DFT results

r²SCAN+rVV10 run on BaNiSb2 in Fmm2 finished: Sb 5p electron count per atom (filled states) = 3.9, occupied Sb 5p band center relative to the Fermi level = -2.64 eV
r²SCAN+rVV10 run on BaPdCl6 (barium palladium chloride) in C2/c finished: Ba 5p electron count per atom (filled states) = 6.0, VBM-referenced center of mass of the occupied Ba 5p partial DOS = -10.69 eV, Pd 4d electron count per atom (filled states) = 8.2, VBM-referenced center of mass of the occupied Pd 4d partial DOS = -3.47 eV, Cl 3p electron count per atom (filled states) = 5.4, VBM-referenced center of mass of the occupied Cl 3p partial DOS = -1.59 eV
r²SCAN run on intermetallic La3CoGa3Sn2 in P-62m finished: La 5d electron count per atom (filled states) = 2.2, occupied La 5d band center relative to the Fermi level = -2.12 eV, La 4f electron count per atom (filled states) = 0.2, occupied La 4f band center relative to the Fermi level = -1.44 eV, Co 3d electron count per atom (filled states) = 7.8, occupied Co 3d band center relative to the Fermi level = -1.61 eV
r²SCAN+U run on SrIn2NpF8 (strontium indium neptunium fluoride) in Pmmm finished: Np 5f electron count per atom (filled states) = 3.6, VBM-referenced center of mass of the occupied Np 5f partial DOS = -2.12 eV, F 2p electron count per atom (filled states) = 5.6, VBM-referenced center of mass of the occupied F 2p partial DOS = -4.61 eV
r²SCAN run on CaHf4S8 (calcium hafnium sulfide) in R-3m finished: Hf 5d electron count per atom (filled states) = 2.8, S 3p electron count per atom (filled states) = 4.7, occupied S 3p band center relative to the Fermi level = -4.34 eV
r²SCAN+rVV10 run on La6Pt2AsSe3 in C2/m finished: La 5d electron count per atom (filled states) = 2.0, occupied La 5d band center relative to the Fermi level = -2.92 eV, La 4f electron count per atom (filled states) = 0.2, occupied La 4f band center relative to the Fermi level = -2.64 eV, Pt 5d electron count per atom (filled states) = 8.9, occupied Pt 5d band center relative to the Fermi level = -3.75 eV
r²SCAN run on rock-salt HgSe finished: Hg 5d electron count per atom (filled states) = 9.9, occupied Hg 5d band center relative to the Fermi level = -6.67 eV, Se 4p electron count per atom (filled states) = 4.9, occupied Se 4p band center relative to the Fermi level = -2.58 eV
r²SCAN+rVV10 run on C12H20N2OSi in P21 finished: N 2p electron count per atom (filled states) = 3.1, VBM-referenced center of mass of the occupied N 2p partial DOS = -3.90 eV, H 1s electron count per atom (filled states) = 0.7, VBM-referenced center of mass of the occupied H 1s partial DOS = -5.09 eV, Si 3p electron count per atom (filled states) = 1.5, VBM-referenced center of mass of the occupied Si 3p partial DOS = -4.13 eV
r²SCAN+rVV10 run on Ba3GaO (barium gallium oxide) in Pm-3m finished: O 2p electron count per atom (filled states) = 5.3, occupied O 2p band center relative to the Fermi level = -3.78 eV
r²SCAN run on KLaFe(CN)6 in P-31c finished: K 3p electron count per atom (filled states) = 6.0, VBM-referenced center of mass of the occupied K 3p partial DOS = -12.34 eV, La 5d electron count per atom (filled states) = 1.1, VBM-referenced center of mass of the occupied La 5d partial DOS = -4.39 eV, La 4f electron count per atom (filled states) = 0.2, VBM-referenced center of mass of the occupied La 4f partial DOS = -3.15 eV
r²SCAN run on VMnFeGe (vanadium manganese iron germanide) in F-43m finished: V 3d electron count per atom (filled states) = 3.9, occupied V 3d band center relative to the Fermi level = -2.81 eV, Mn 3d electron count per atom (filled states) = 6.1, occupied Mn 3d band center relative to the Fermi level = -1.86 eV, Fe 3d electron count per atom (filled states) = 7.1, occupied Fe 3d band center relative to the Fermi level = -2.15 eV
r²SCAN run on intermetallic SrLa2Zn6 in P6/mmm finished: La 5d electron count per atom (filled states) = 2.8, occupied La 5d band center relative to the Fermi level = -1.79 eV, La 4f electron count per atom (filled states) = 0.2, occupied La 4f band center relative to the Fermi level = -1.05 eV, Zn 3d electron count per atom (filled states) = 10, occupied Zn 3d band center relative to the Fermi level = -7.26 eV